DFT results

According to transition-state theory on r²SCAN+rVV10, tricarbonyl(trimethylenemethane)ruthenium adsorbed on a full inhibitor layer of (dimethylamino)dimethyl(octyl)silane (bound by SiMe2(nOct)(NMe2) → SiC12H28N* + ½ H2; 1.9 per nm²) on Ru(0001) (clean surface) (1.57 nm² cell) (remark: not checked against measurements; it binds more strongly between the inhibitors; with estimated vibrations) has an Arrhenius Ea for molecular desorption at 250 °C of 0.90 eV, a log10(ν_des / s⁻¹) for desorption of the intact molecule at 250 °C of 17.6, a common logarithm of k_des in s⁻¹ for the molecularly adsorbed species leaving intact at 150 °C of 6.9, a common logarithm of k_des in s⁻¹ for the molecularly adsorbed species leaving intact at 250 °C of 8.9 and a common logarithm of k_des in s⁻¹ for the molecularly adsorbed species leaving intact at 350 °C of 10.3.
According to transition-state theory on optB88-vdW//r²SCAN+rVV10, the reaction ZrCp(NMe2)3 → Zr(C5H5)(NMe2)2* + NMe2* (ZrCp(NMe2)3 = (cyclopentadienyl)tris(dimethylamido)zirconium) at a full inhibitor layer of butanethiol (bound by BuSH → C4H9S* + ½ H2; 5.6 per nm²) on bare TiN(100) (1.78 nm² cell, gas at 10 Pa) (remark: not checked against measurements; a surface atom is drawn up, over an unknown barrier; from a constrained structure, not a true saddle; its electronic state is in doubt; the final products' energy is unknown; the inhibitors move aside, over an unknown barrier; the reference layer relaxed to a lower form; with estimated vibrations) has a common logarithm of the net per-site reaction rate in s⁻¹ at 150 °C, competition from other reactions ignored of -71.8, a common logarithm of the net per-site reaction rate in s⁻¹ at 250 °C, competition from other reactions ignored of -59.4 and a common logarithm of the net per-site reaction rate in s⁻¹ at 350 °C, competition from other reactions ignored of -51.0.
At the transition-state theory on r²SCAN+rVV10 level, the reaction O-H* + HfCl4 → O-HfCl3* + HCl at a full inhibitor layer of 1,2,4-triazole (bound by triazole + OH* → C2H2N3* + H2O; 4.2 per nm²), less one molecule per cell, on amorphous HfO2 with 6.7 OH per nm² (1.19 nm² cell, gas at 10 Pa) (remark: not checked against measurements; an unconfirmed saddle; one patch of a glass that a learned potential made; other bonds change too; with estimated vibrations) shows a common logarithm of the net per-site reaction rate in s⁻¹ at 150 °C, competition from other reactions ignored of -1.2, a common logarithm of the net per-site reaction rate in s⁻¹ at 250 °C, competition from other reactions ignored of 1.2 and a common logarithm of the net per-site reaction rate in s⁻¹ at 350 °C, competition from other reactions ignored of 1.1.
At the optB88-vdW//r²SCAN+rVV10 level, the reaction C2H6ClSi* + H2 → C2H7ClSi + H* at a full inhibitor layer of dichlorodimethylsilane (bound by SiMe2Cl2 + H* → SiC2H6Cl* + HCl; 2.8 per nm²) on non-crystalline SiO2 with 4.1 surface OH groups per square nanometer (1.45 nm² cell) (remark: r2SCAN+rVV10 missed its lab check on layers' densities and losses; one patch of a glass that a learned potential made; the slab has a lower form) shows a barrier height measured from the adsorbed state of 2.59 eV, a transition-state energy relative to the separated reactants of 2.49 eV, an adsorbed-product state energy with respect to the isolated reactants of 0.97 eV, a ΔEr for non-interacting reactants going to non-interacting products of 1.50 eV and a desorption energy of the gaseous by-product of 0.53 eV.
According to transition-state theory on optB88-vdW//r²SCAN+rVV10, TaCl5 adsorbed on a full inhibitor layer of aniline (bound by aniline → C6H6N* + ½ H2; 2.7 per nm²) on W(110) (clean surface) (1.48 nm² cell, gas at 10 Pa) (remark: not checked against measurements; with estimated vibrations) has a log10(θ) at adsorption-desorption equilibrium for the intact molecule, 400 °C, reactions ignored of -5.6.
At the transition-state theory on r²SCAN+rVV10 level, the reaction [C6H6N]* + Hf(NMe2)4 → NMe2* + [C6H6N]Hf(NMe2)3 (Hf(NMe2)4 = tetrakis(dimethylamido)hafnium) at a full inhibitor layer of aniline (bound by aniline → C6H6N* + ½ H2; 3.9 per nm²) on Cu(100) (clean surface) (1.01 nm² cell, gas at 10 Pa) (remark: not checked against measurements; a surface atom is drawn up, over an unknown barrier; an inhibitor lifts off the surface, over an unknown barrier; an unconfirmed saddle; with estimated vibrations) shows a lg(A/s⁻¹) for the forward reaction of the adsorbed reactant, T = 250 °C of 9.9 and a log10 of the rate constant from the adsorbed state in s⁻¹ at 250 °C of -11.8.
At the transition-state theory on HSE06-D3(BJ)//r²SCAN+rVV10 level, the reaction [C9H21NO3Si]H* + Hf(NMe2)4 → [C9H21NO3Si]Hf(NMe2)3* + HNMe2 (Hf(NMe2)4 = tetrakis(dimethylamido)hafnium) at a full inhibitor layer of (3-aminopropyl)triethoxysilane (bound by APTES → SiC9H22NO3* + H*; 1.7 per nm²), less one molecule per cell, on NH2/NH-terminated amorphous Si3N4 (4.3 NH2/nm², 4.3 NH/nm²) (1.16 nm² cell, gas at 10 Pa) (remark: not checked against measurements; its edge-sharing tetrahedra may be unusually reactive; one patch of a glass that a learned potential made; the slab has a lower form; with estimated vibrations) shows a log10 of the rate constant from the adsorbed state in s⁻¹ at 250 °C of -2.4.